[r2SCAN+rVV10] (001)-oriented polar orthorhombic Hf0.5Zr0.5O2 (space group Pca2_1) between short-circuited (110)-oriented tungsten electrodes, 8 cation monolayers, ordered alloy, bcc W epitaxially strained to the film, abrupt interfaces, single domain, cubic fluorite reference for P, modified top interface (outermost cations all Sc, 1/2 O vacancies per outermost cation), P directed from the film into the top electrode (remark: not checked against measurements; the film became distorted at an interface): out-of-plane electric field in the film (negative if it opposes the polarization) = -3.5 MV/cm